First-principles data

gas-phase ion-pair formation e⁻ + BH2(NMe3) → BH2⁻ + NMe3⁺ + e⁻ / PBE0-D3(BJ)//ωB97X-D3(BJ) (remark: not checked against measurements; a ground state's spin is unsure) / 0 K thermochemical threshold energy: 8.90 eV
Ir (Fm-3m), Al-O pair (Al on Ir's site and O off-centre on a vacant Ir site), 108-site supercell, 4.57 Å apart, on lattice sites 3.85 Å apart, sharing no host neighbours, O beside 3 Ir / r2SCAN meta-GGA / d_min(O-Ir): 2.00 Å / O off-site displacement: 1.11 Å
3C-carborundum (No. 216), Ge incorporated on the Si sublattice (Ge_Si), zero net charge / HSE06 (partly with r²SCAN force constants) + T-matrix and Boltzmann transport (remark: the same calculation in r2SCAN missed its lab check; may not be converged in the phonon mesh) / κ_L at 300 K with 1 × 10¹⁷ defects/cm³: 540 W/m-K / phononic thermal conductivity at 300 K with 1 × 10¹⁸ defects per cubic centimeter: 527 W/m-K / lattice thermal conductivity κ_l (300 K, 1e19 defects/cm³): 449 W/m-K / phononic thermal conductivity at 300 K with 1 × 10²⁰ defects per cubic centimeter: 271 W/m-K / lattice thermal conductivity at 300 K for a defect concentration of 1 × 10²¹ cm⁻³: 119 W/m-K
monoclinic (P21/c) ZrO2 with Y on 3.12% of the cation sites, Sc on 3.12% of the cation sites and compensating vacancies on 1.56% of the O sites, stress-free, one quasi-random Zr30YScO63 cell / r²SCAN+rVV10 / mean static dielectric constant at fixed strain: 19.4 / smallest principal component of the clamped static dielectric tensor: 16.2 / intermediate principal value of the clamped static dielectric tensor: 20.3 / highest principal static relative permittivity at constant strain: 21.8